Calculated properties

r2SCAN predicts that Au-197 Moessbauer spectrometry of AuAl in Pnma has a QS(Au) of -1.63 mm/s, a principal EFG component V_zz at the Au site of -15.2 ×10²¹ V/m² and a quadrupole asymmetry parameter for gold of 0.28.
r²SCAN+SOC predicts that RbFeCl4 in Pnma has a magneto-crystalline anisotropy energy E_MCA of 0.025 meV per magnetic atom.
HSE06+SOC predicts that electrons in BaThBr6 in Pmma has a peak relaxation-time-normalized power factor at 300 K of 2.9 ×10¹⁰ W/(m K² s).
r²SCAN+SOC predicts that holes in Sr5Ge2N6 in C2/c has an absolute Seebeck coefficient S(T = 300 K) at doping level N = 1e+21 cm⁻³ of 74 uV/K.
r²SCAN+SOC gives p-type transport in Ba3V2Se8 in R-3m (remark: The undoped crystal's own electrons and holes change the coefficient by 10 μV/K or more up to 10¹⁸ per cm³ at 900 K, and the second set's often at heavier doping and lower temperature too. Those values hang on the gap, and on giving electrons and holes the same relaxation time. r2SCAN usually makes a gap too narrow. HSE06 gives these bands a gap of 1.50 eV) a maximum power factor divided by relaxation time at 600 K with a Seebeck coefficient magnitude of at least 100 μV/K of 21 ×10¹⁰ W/(m K² s).
r²SCAN+rVV10 predicts that IrS4 in P21/c has an energy of the lowest plasmon mode of 21.43 eV and a hyperbolic spectral bandwidth Δ(ħω) of 0.00 eV.
r²SCAN+SOC predicts that Ni2PdCu6 in P-6m2 has a magnetic anisotropy energy density of 0.010 MJ/m³ and a magneto-crystalline anisotropy energy E_MCA of 0.0033 meV per magnetic atom.
r2SCAN predicts that BaAu4In3 in P4/mmm has a magnitude of e²qQ/h at the Au site of 63.0 MHz and a highest nuclear quadrupole resonance frequency of gold of 34.7 MHz.
r2SCAN gives Ba3SiO5 in I4/mcm (absolute temperature 300 K) a frequency at 50% cumulative lattice thermal conductivity of 83 cm⁻¹.
r2SCAN predicts that SrIrP in P213 has a magnitude of e²qQ/h at the Ir site of 634 MHz and a highest nuclear quadrupole resonance frequency of iridium of 317 MHz.
r²SCAN+SOC predicts that VMn2B4 in Immm has an orbital contribution to the Mn magnetic moment with spins oriented along the a axis of 0.016 Bohr magnetons and a Mn orbital moment for magnetization along the c axis of 0.013 Bohr magnetons.
HSE06 predicts that V_{Zr} in ZnZrNb2O8 in P2 has a trap level E_t − E_v (2+/0) of 0.78 eV and a trap depth E_c − E_t (2+/0) of 4.08 eV.
r²SCAN+SOC predicts that TiTaFe4 in P-3m1 has a magnetic anisotropy energy density of -3.10 MJ/m³ and a magneto-crystalline anisotropy energy E_MCA of -0.39 meV per magnetic atom.
r2SCAN gives La2Pt6Ge in C2/m a principal EFG component V_zz at the La site of 2.13 ×10²¹ V/m², a quadrupole asymmetry parameter for lanthanum of 0.62, a magnitude of e²qQ/h at the La site of 10.6 MHz and a highest nuclear quadrupole resonance frequency of lanthanum of 2.18 MHz.
r2SCAN gives Be2PN3 in Cmc21 a computed E_g of the non-polar reference phase of 4.20 eV.
r²SCAN+rVV10 gives a neutral In vacancy in In7AlAs8 in F-43m (site 4a at 0 0 0, In-rich) (remark: ends as As on In's site beside a vacancy of As) a change in total magnetization of 0.9 Bohr magnetons.